Computed values

At the rev-vdW-DF2 on r2SCAN+rVV10 geometries level, one bromine atom on defect-free free-standing single-layer hexagonal BN (remark: r2SCAN+rVV10 missed the one such barrier measured; bonds of the sheet break open; partly strain, at r2SCAN+rVV10's lattice constant) shows an energy relative to the free atom (at the transition state for passing through) of 9.44 eV and an energy relative to ½ Br2 (at the transition state for passing through) of 10.67 eV.
According to rev-vdW-DF2 on r2SCAN+rVV10 geometries, one Mo atom on free-standing pristine monolayer 1H-WSe2, at 2% biaxial tension (remark: the same calculation in r2SCAN+rVV10 missed its lab check; the top is a crossing of two electronic states) has an energy relative to the free atom (at the transition state for passing through) of -0.68 eV.
According to r2SCAN+rVV10, one Mo atom on free-standing monolayer 1H-MoS2 with a vacancy of one Mo and three of its S neighbours (cut from the upper face) (remark: this method missed its lab check; a lower path may be missing) has an energy relative to the free atom (at the transition state for passing through) of -5.42 eV, an energy relative to bulk Mo (at the transition state for passing through) of 0.57 eV and an energy relative to an adatom on the pristine sheet (at the transition state for passing through) of -4.24 eV.
At the RPBE on r2SCAN+rVV10 geometries level, one Mn atom on free-standing pristine monolayer InSe (remark: the same calculation in r2SCAN+rVV10 missed its lab check; the top is a crossing of two electronic states; may not be converged) shows an energy relative to the free atom (at the transition state for passing through) of -0.29 eV.